First-principles data

| compound | symmetry | case | functional | remark | result |
|---|---|---|---|---|---|
| monoclinic HfO₂ | P2₁/c, #14 | Sr_Hf-Vac_O associate, O sublattice position coordinated by 3 Hf atoms, mean separation 2.08 Å, total spin magnetization 1 μB (charge state +1), 0 μB (charge state 0) | HSE06 | one charge is never the lowest (negative U); from an extrapolated curve; such values missed their lab check | reorganisation energy λ for q = +1, starting at the q = 0 equilibrium geometry 1.15 eV; Huang–Rhys factor in charge state +1, starting from the geometry of charge state 0 33 |
| corundum (Al₂O₃) | - | F_O center, spin magnetic moments of 0 and 1 μB in charge states +1 and 0, respectively | HSE06 | one charge is never the lowest (negative U); such values missed their lab check | reorganisation energy λ for q = +1, starting at the q = 0 equilibrium geometry 2.54 eV; Huang–Rhys factor in charge state +1, starting from the geometry of charge state 0 42; effective harmonic phonon energy of the q = +1 potential energy curve in the +1/0 configuration coordinate diagram 56 meV; effective harmonic phonon energy of the q = 0 potential energy curve in the +1/0 configuration coordinate diagram 47 meV; full width at half maximum of the emission band at 0 K for hole capture at charge 0 0.92 eV |
| 4H-SiC | P6₃mc, #186 | N_C-Nᵢ associate, hexagonal C site, spin moment 1 μB in charge state +1 and 0 μB in charge state 0, metastable in charge state +1 | r²SCAN | one charge would lose its carrier to a band; from an extrapolated curve; such values missed their lab check | reorganisation energy λ for q = +1, starting at the q = 0 equilibrium geometry 0.39 eV; Huang–Rhys factor in charge state +1, starting from the geometry of charge state 0 5.9 |